Q: What does PBEsol give for NaSrTiNbO6 in F-43m?
A: The volume per atom is 12 Å^3/atom.

Task: estimate the N12 result for MgAg2SiTe4 in I-42m (uniaxial strain ε = -1% along [110]).
Answer: volume per atom 31 Å^3/atom